{"compound": "Ca5As8", "space_group": "No. 12", "method": "r²SCAN+rVV10", "m_e* [mₑ]": 0.43}
{"compound": "RaAg2SnSe4", "space_group": "No. 23", "method": "r²SCAN+rVV10", "m_e* [mₑ]": 0.27}